optB88-vdW//rev-vdW-DF2 run on dissociation of adsorbed SiH4 into adsorbed SiH3 and adsorbed H on the Si-terminated (011) surface of IrSi (b < a < c setting) precovered with 7.6 Si per nm², surface cell area 1.57 nm² (remark: not checked against measurements) finished: reaction energy at infinite separation of the adsorbed species = -0.90 eV
r2SCAN+rVV10//rev-vdW-DF2 run on bond-breaking step SiBrCH3* → CH3* + SiBr* on the Mo/Si-terminated (110) slab of tetragonal MoSi2 (remark: not checked against measurements) finished: reaction energy at infinite separation of the adsorbed species = 0.35 eV
optB88-vdW on rev-vdW-DF2 geometries run on bare Cu(110), ordered monolayer of the carboxylic acid C9H18O2 (R-COOH → RCOO* + ½ H2, R = octyl), 3.72 molecules per nm², 1 per cell (remark: not checked against measurements; noisy by about 0.05 eV) finished: Φ_bare = 4.75 eV
ωB97M-V//ωB97X-D3(BJ) run on metathesis reaction RuH2Cl2 + SiH4 → RuH3Cl + SiH3Cl in the gas phase (remark: not checked against measurements; DFT didn't confirm the whole path) finished: singlet TS enthalpy at 298 K with respect to the isolated reactants (step 2 of 2) = 22.7 kJ/mol
r2SCAN+rVV10 run on substrate-free ZrO2 film 6 cation layers thick, cut parallel to the (-111) plane of the monoclinic P21/c crystal, with 2 H2O taken up on each face, doped with 1 Ti for Zr per 44 Å² cell, dopants in the middle layers (remark: not checked against measurements; sensitive to the arrangement of H; the k-mesh can miss a band edge) finished: IP (surface with the higher vacuum level) = 6.62 eV, IE (lower-E_vac face) = 6.54 eV, higher-vacuum-level-side electron affinity = 3.19 eV, E_EA on the low-vacuum-level side of the slab = 3.11 eV, calculated VBM–CBM gap (counting any surface states) = 3.43 eV
r2SCAN run on amorphous In-Ga-Zn oxide (In:Ga:Zn = 3:1:1), O atom (bonded to 2 In and 2 Zn; 3.32 Å from the defect) at an O vacancy (charge 0; the missing O was bonded to 2 In and 2 Zn; nearest metals In at 1.6 Å, In at 1.8 Å, Zn at 2.3 Å, Zn at 2.5 Å and Zn at 3.2 Å) (remark: not checked against measurements; a learned potential made the glass; includes a lasting rearrangement of the glass; with the core hole its sign may differ) finished: initial-state chemical shift of the O 1s binding energy from its mean in the defect-free film = -0.24 eV, initial-state O 1s core-level binding energy shift relative to the same atom in the defect-free structure = 0.20 eV
PBEsol run on alpha-cristobalite SiO2 (101) surface carrying 4.9 × 10¹⁴ single silanols/cm², band of the Hf-O stretch of OH bonded to Hf (mixed with the bend of OH bonded to Hf; the 2nd highest in wavenumber of 3 such; one mode per cell) at the reacting site before the step Hf-O-H* + TiCl4 → Hf-O-TiCl3* + HCl (earlier: HfCl4 binds at O-H and loses Cl as HCl, then H2O replaces the grafted group's Cl with OH, releasing HCl (three times)), cell area 1.6 nm² finished: mean length of the bonds involved in the stretch = 1.993 Å
transition-state theory on RPBE//r2SCAN+rVV10 run on monoclinic ZrO2(-111) hydroxylated to 4.5 bridging OH/nm², reaction O-H* + Zr(OMe)4 → O-Zr(OMe)3* + MeOH (first ligand exchange), 1.33 nm² supercell (remark: r2SCAN+rVV10 missed its lab check on barriers) finished: log10(k_f/s⁻¹) at 100 °C starting from the adsorbed pre-reaction complex = 7.7, log10(k_f/s⁻¹) at 200 °C starting from the adsorbed pre-reaction complex = 8.6, log10(k_f/s⁻¹) at 300 °C starting from the adsorbed pre-reaction complex = 9.1, log10(k_f/s⁻¹) at 400 °C starting from the adsorbed pre-reaction complex = 9.5
RPBE run on interfacial Ge at coincident Ru(0001)/low-quartz SiO2(0001) (O-terminated), one solute atom per 0.82 nm², with SiO2 strained -0.9% and -0.9% to fit a 13:4 surface-cell match at 13.9° rotation (remark: the same calculation in r2SCAN missed its lab check; an idealized interface, with no sites tried inside the SiO2; the fracture surfaces are metastable; the bare oxygen-rich face may have a lower form) finished: solute-induced change in the work of separation per solute atom in the Rice-Wang model, solute on the Ru side after fracture (negative = embrittling) = -0.51 eV
r2SCAN run on θ-aluminum(III) oxide (C2/m), nitrogen–nitrogen complex (N_O–N_O), charge +2, at a 3-fold site of O, Ci symmetry, atom: one of the defect's two N, with 1 N and 2 Al as neighbours finished: highest local vibrational mode (LVM) frequency with only this atom allowed to move = 1095 cm-1, Einstein wavenumber along the intermediate principal axis (all other atoms fixed) = 644 cm-1, single-atom vibrational frequency in the softest direction with all other atoms frozen = 442 cm-1
optB88-vdW//rev-vdW-DF2 run on the reaction Al(CH3)(Cp)* → Al(Cp)* + CH3* on Al/Cu-terminated η2-CuAl(001) (axes b < c < a) (remark: the same calculation in rev-vdW-DF2 missed its lab check) finished: barrier height from the adsorbed reactant to the transition state = 0.46 eV
r2SCAN+rVV10 run on non-crystalline GeO2, one H2 molecule, at one cell's bottleneck, in a ring of 8 Ge and 8 O atoms, centred 2.21 Å from the nearest atom of the undisturbed glass, closest contact H to O 2.07 Å, at the transition state (remark: a learned potential made the glass) finished: harmonic wavenumber ν̃ of the highest-frequency guest mode in a rigid glass matrix = 4400 cm-1, rigid-host harmonic frequency ω of guest mode 2 (in descending order of frequency) = 610 cm-1, harmonic vibrational frequency of the guest's 3rd highest mode with the glass atoms frozen = 530 cm-1, 4th highest harmonic frequency of the guest (host atoms fixed) = 470 cm-1, 5th highest harmonic frequency of the guest (host atoms fixed) = 320 cm-1
r2SCAN with half a core hole run on non-crystalline In-Ga oxide of metal composition In:Ga = 2:1, mean spectrum of 8 random O atoms, melt-quench model no. 2, without defects, 1 eV smearing, energy calibration from the experimental ZnO peak position (remark: not checked against measurements; a learned potential made the glass) finished: oxygen K-edge photoabsorption cross section at peak 1 of 2 = 0.93 Mb, maximum cross-section σ_max of O K-edge absorption peak 2 of 2 = 0.90 Mb
B3LYP-D4/C-PCM run on first intermediate in the aqueous acid hydrolysis of the Si-N bond of Si(NH2)3-NH2 (a cluster model of silicon nitride) with H3O⁺, 2 further explicit waters, etchant at 1 mol/L, associative path; at this point: adduct finished: Si–N(leaving group) distance = 1.721 Å, silicon–oxygen distance in the new bond = 1.944 Å, angle between the newly formed bond and the leaving-group bond = 90 °
r2SCAN run on amorphous Ga-Zn oxide (Ga:Zn = 1:2), O atom (bonded to 1 Ga and 3 Zn; to 1 Ga and 2 Zn without the defect; 3.47 Å from the defect) at interstitial H (charge -1; as a hydroxyl; nearest metals Ga at 2.4 Å, Ga at 2.5 Å, Zn at 2.8 Å, Ga at 2.8 Å and Zn at 3.3 Å) (remark: such values missed their lab check; a learned potential made the glass; it may ionize in a larger cell; metals trap two of the electrons, and in HSE06 such forms are almost never as stable as charge +1; includes a lasting rearrangement of the glass) finished: ¹⁷O NMR quadrupolar coupling parameter C_Q = -2.00 MHz, η_Q = 0.28
r2SCAN-D4/SMD//B3LYP-D4 run on the aqueous cleavage of the Hf-O bond of HfF3-OHf(OH)3 (a cluster model of HfO2) by water, 3 further explicit waters, in pure water, hydrolysis (remark: this method missed its lab check; includes the metal's uptake of water; the metal may hold too few waters; forms with a further bridge, which can be much lower, were left out) finished: G(reactant complex) − G(separated reactants) at 25 °C = -133.0 kJ/mol, ΔG(separated reactants → TS) at 25 °C for Hf–O rupture = -74.0 kJ/mol, product-complex free energy at 25 °C, referenced to the free reactants = -93.4 kJ/mol
r2SCAN run on substitutional Mg on Mo sites at the MoSi2(110)/TiN(111) interface (tetragonal MoSi2, Ti-terminated TiN), one solute atom per 0.71 nm², with TiN strained 0.9% and 0.6% to fit a 4:9 surface-cell match at 0.1° rotation (remark: not checked against measurements; an idealized interface, with no sites tried inside the TiN; the conductor would break within itself first) finished: surface segregation energy of a substitutional solute from bulk MoSi2 onto the MoSi2 fracture surface (< 0 when bound) = -3.05 eV
r2SCAN run on amorphous phase of In-Ga-Zn-O with 3:2:1 cation stoichiometry, O atom (bonded to 1 In, 1 Ga and 1 Zn; 2.79 Å from the defect) at an O vacancy holding one H (charge +1; as H on metal; the missing O was bonded to 1 Ga and 3 Zn; nearest metals Ga at 1.8 Å, Zn at 2.1 Å, Zn at 2.4 Å, Zn at 2.5 Å and In at 3.2 Å) (remark: such values missed their lab check; a learned potential made the glass) finished: ¹⁷O NMR quadrupolar coupling parameter C_Q = 3.65 MHz, η_Q = 0.55
binary-encounter-Bethe (BEB) theory on G0W0 levels//ωB97X-D3(BJ) run on gaseous HOCH2CH2OH, name: ethylene glycol (remark: not checked against measurements) finished: electron-impact ionization rate constant (Maxwellian EEDF, T_e = 2 eV) = 1.2e-16 m³/s, electron-impact ionization rate constant (Maxwellian EEDF, T_e = 3 eV) = 1.2e-15 m³/s, electron-impact ionization rate constant (Maxwellian EEDF, T_e = 5 eV) = 9.2e-15 m³/s, electron-impact ionization rate constant (Maxwellian EEDF, T_e = 10 eV) = 5.5e-14 m³/s
rev-vdW-DF2 on r2SCAN+rVV10 geometries run on one V atom on free-standing monolayer 1H-MoS2 with three empty S columns about one ring (remark: the same calculation in r2SCAN+rVV10 missed its lab check) finished: binding energy at the most stable site, relative to the free atom (positive = bound) = 5.77 eV, transition-state energy for penetration relative to the free atom = -4.22 eV, most favorable site energy, adatom on the perfect sheet as reference = -3.12 eV, transition-state energy for passing through the sheet, relative to an adatom on the pristine sheet = -1.56 eV
PBEsol on HSE06 geometries run on C-type yttrium sesquioxide, zirconium–hydrogen complex (Zr_Y–H_i), charge -1, spin 1/2, on the Y site with 6 O at a mean 2.28 Å, about C1 symmetry, nucleus: Y with 6 O at 2.25 to 2.36 Å, 3.78 Å from the atom with the most spin finished: spin density integrated over the atom's Voronoi cell = 0.068 electrons
RPBE//rev-vdW-DF2 run on reaction Al(N(CH3)2)2(acac)* → Al(N(CH3)2)2* + acac* on Al-terminated NiAl(100), acac: acetylacetonate (remark: DFT didn't follow the whole path) finished: barrier height from the adsorbed reactant to the transition state = 0.83 eV, energy of the activated complex relative to the reactant in the gas phase = -0.76 eV
ωB97M-V//ωB97X-D3(BJ) run on the reactant complex of the gas-phase protolysis GaF3 + CH3CH(CH3)OH → Ga(CH3CH(CH3)O)F2 + HF, singlet (remark: not checked against measurements) finished: ΔH_298 with respect to the isolated reactants = -134.3 kJ/mol
DD-RSH-CAM run on Ga7AlAs8 (F-43m), B on Al's site, an ordered alloy finished: single stable charge state of the dopant = 0.00 e